Simulation summary

amorphous InGaZnO4, O atom (bonded to 3 In and 1 Ga at 1.90 to 2.56 Å), defect-free, quenched sample 5 by r²SCAN (remark: such values missed their lab check; a learned potential made the glass) -> ¹⁷O quadrupolar coupling constant C_Q -2.15 MHz, quadrupolar asymmetry parameter ηQ 0.71